compound & space group & functional & remark & effective mass of electrons [mₑ] \\
\hline
MgGeSe2 & P-3m1 & optB88-vdW & - & 0.14 \\
Si$_5$Sn & P3m1 & LAK & - & 0.31 \\
Ca4MgTe2S3 & Imm2 & r²SCAN & doubtful & 0.46 \\
PbCs$_2$ClBr$_5$ & I4mm & PBEsol & doubtful: the gap is so narrow that the bands may be inverted & 0.23 \\